the gas-phase reaction Ca(Me-amd)2 + H2O → Ca(OH)(Me-amd) + HMe-amd, Me-amd: N,N'-dimethylacetamidinato / ωB97M-V//PBE0-D3(BJ) (remark: not checked against measurements) / reaction enthalpy at 298 K: 34.1 kJ/mol / reaction Gibbs energy, Δ_rG, at T = 298 K and p = 1 bar: 22 kJ/mol / reaction Gibbs energy, Δ_rG, at T = 500 K and p = 1 bar: 12 kJ/mol / reaction Gibbs energy, Δ_rG, at T = 700 K and p = 1 bar: 2 kJ/mol